tetragonal ScAsTe (P4/nmm) by HSE06 -> theoretical band gap 0.0 eV
monoclinic BaCu2Sn2 (C2/m) by r²SCAN+rVV10, with independent particles -> Im(ñ) of the film at 193 nm 1.89, refractive index n of the film at 193 nm 0.98